Calculated properties

crystal & symmetry & system & method & result \\
\hline
cubic RbSrLaTeO$_6$ & F$\bar{4}$3m & - & HSE06@PBE & calculated direct gap E$_g$,dir 4.949 eV \\
Ta3NbC4 & Pm-3m & +1.6% biaxial strain in the (001) plane & r²SCAN & density of states at the Fermi level 0.332 states/eV per atom \\
SrSnO3 & R-3 & -1% uniaxial strain along [0001] & rigid-ion Morse (force field) & E$_{strain}$ 0.570 meV atom⁻¹; tension-positive uniaxial stress -1.249 GPa \\
willemite-II silicon nitride & - & (001) biaxial strain, ε = -1.5% & MACE-MPA-0 (machine-learned potential) & E$_{strain}$ 5.101 meV atom⁻¹; mean biaxial stress (tension positive) -5.549 GPa \\